First-principles data

compound & space group & theory & formation energy [eV/atom] \\
\hline
Rb$_2$IrBr$_2$Cl$_4$ & I4/mmm, No. 139 & r2SCAN+rVV10 & -1.38 \\
CaLaRh5As2 & P4/mmm & r²SCAN & -0.74 \\
YAuGe & P$\bar{6}$2m, No. 189 & r²SCAN & -0.89 \\
Rb$_2$DyErSe$_4$ & P2/m, No. 10 & r2SCAN+rVV10 & -2.04 \\
Ba$_5$SrAu$_5$ & C2/m, No. 12 & r²SCAN & -0.70 \\
LaRhAu$_2$ & C2/c, No. 15 & r²SCAN & -0.68 \\
YNpCl$_6$ & C2, No. 5 & r2SCAN+rVV10 & -2.53 \\
Rh12Ir3Pt & P4/mmm & r²SCAN & -0.02 \\
Sr$_2$CaMoO$_6$ & C2/m, No. 12 & r²SCAN & -2.92 \\
TiCoIn & Cmcm & r²SCAN & -0.17 \\
Hf$_3$Co$_2$Ni$_3$ & P$\bar{6}$2m, No. 189 & r²SCAN & -0.28 \\
BaMgPt & Pnma, No. 62 & r²SCAN & -0.72 \\
C10H12AgN3O6 & P-1 & r2SCAN+rVV10 & -0.30 \\
Ni$_2$MnS$_4$ & Imma, No. 74 & r²SCAN & -0.64 \\
Ba$_3$Ca$_{12}$Mg & P4/mmm, No. 123 & r²SCAN & 0.03 \\
K$_4$NaNi$_3$F$_{12}$ & Im$\bar{3}$m, No. 229 & r2SCAN+U & -2.65 \\
C$_{26}$H$_{29}$NO$_6$ & P1, No. 1 & r2SCAN+rVV10 & -0.23 \\
CuRuO$_3$F & P$\bar{1}$, No. 2 & r²SCAN & -1.13 \\
ZnPuO4 & Pnc2 & r²SCAN & -2.28 \\
Pr$_3$Tl$_5$ & Cmcm, No. 63 & r²SCAN & -0.51 \\
Li$_4$InRh$_3$O$_8$ & R$\bar{3}$m, No. 166 & r²SCAN & -1.54 \\
C6H10Ag2I2N2S2 & P-1 & r2SCAN+rVV10 & -0.11 \\
FeAuSb$_4$ & P2$_1$/c, No. 14 & r²SCAN & 0.02 \\
Ba$_2$PtAs$_2$ & C2/m, No. 12 & r2SCAN+rVV10 & -1.17 \\
vanadium disulfide & R3m, No. 160 & r2SCAN+rVV10 & -1.05 \\
PdPt3Al4 & R3 & r²SCAN & -1.08 \\
CsCl-type HoHg & - & r²SCAN & -0.59 \\
Rb$_3$Pr$_2$SmO$_6$ & C2/m, No. 12 & r²SCAN & -2.78 \\
Cu$_2$SbTe$_2$ & P6$_3$/mmc, No. 194 & r2SCAN+rVV10 & -0.05 \\
Sc$_4$W$_2$Ga$_3$C$_3$ & C2/c, No. 15 & r²SCAN & -0.63 \\
KNI & P2$_1$/c, No. 14 & r2SCAN+rVV10 & -1.10 \\
In$_2$GeTe$_6$ & C2/c, No. 15 & r2SCAN+rVV10 & -0.15 \\